At the LDA, by the generalised Bloch theorem level, orthorhombic MnCo (Imma) shows an E(lowest collinear) − E(spin spiral) via the generalized Bloch theorem of 8.6 meV per magnetic atom and a spin-spiral wavelength λ (generalised Bloch theorem) of 15 angstrom.
According to LDA+U, by the generalised Bloch theorem, pyrochlore Mn2Sc2O7 has an E(lowest collinear) − E(spin spiral) via the generalized Bloch theorem of 0.0 meV per magnetic atom.
According to LDA+U, by the generalised Bloch theorem, β-MnO2 has an E(lowest collinear) − E(spin spiral) via the generalized Bloch theorem of 1.5 meV per magnetic atom and a spin-spiral wavelength λ (generalised Bloch theorem) of 12 angstrom.
At the LDA+U, by the generalised Bloch theorem level, MgV2O3 (I4/mmm) shows an E(lowest collinear) − E(spin spiral) via the generalized Bloch theorem of 15.3 meV per magnetic atom and a spin-spiral wavelength λ (generalised Bloch theorem) of 4 angstrom.
According to LDA+U, by the generalised Bloch theorem, Fe2AlMoO6 (R3) has an E(lowest collinear) − E(spin spiral) via the generalized Bloch theorem of 2.1 meV per magnetic atom and a spin-spiral wavelength λ (generalised Bloch theorem) of 21 angstrom.
According to LDA+U, by the generalised Bloch theorem, Cu2Zn3NiV4O16 (C2/m) has an E(lowest collinear) − E(spin spiral) via the generalized Bloch theorem of 1.7 meV per magnetic atom and a spin-spiral wavelength λ (generalised Bloch theorem) of 15 angstrom.
According to LDA+U, by the generalised Bloch theorem, LiCuMgCrO4 (P2/m) has an E(lowest collinear) − E(spin spiral) via the generalized Bloch theorem of 0.3 meV per magnetic atom.
At the LDA+U, by the generalised Bloch theorem level, rhombohedral Mg2InRuO6 (R3) shows an E(lowest collinear) − E(spin spiral) via the generalized Bloch theorem of 2.1 meV per magnetic atom and a spin-spiral wavelength λ (generalised Bloch theorem) of 15 angstrom.
At the LDA+U, by the generalised Bloch theorem level, orthorhombic MnFe3In4O12 (Pmma) shows an E(lowest collinear) − E(spin spiral) via the generalized Bloch theorem of 5.0 meV per magnetic atom and a spin-spiral wavelength λ (generalised Bloch theorem) of 16 angstrom.
According to LDA+U, by the generalised Bloch theorem, orthorhombic LiCa2Mn2P3 (Cmcm) has an E(lowest collinear) − E(spin spiral) via the generalized Bloch theorem of 6.1 meV per magnetic atom and a spin-spiral wavelength λ (generalised Bloch theorem) of 16 angstrom.
At the LDA+U, by the generalised Bloch theorem level, Fe3GaO4F4 (Pmc21) shows an E(lowest collinear) − E(spin spiral) via the generalized Bloch theorem of 10.0 meV per magnetic atom and a spin-spiral wavelength λ (generalised Bloch theorem) of 11 angstrom.
According to LDA, by the generalised Bloch theorem, monoclinic Mn3Co4Ga5 (P2/m) has an E(lowest collinear) − E(spin spiral) via the generalized Bloch theorem of 0.0 meV per magnetic atom.